## Pb8Mg2TeS5Se4 (Amm2)
r²SCANh results
remark: doubtful: it includes the strain energy of another functional's geometry
energy of mixing from Pb4MgS3Se2 and Pb4MgTe3Se2 in the I4mm structure: 26.74 meV/atom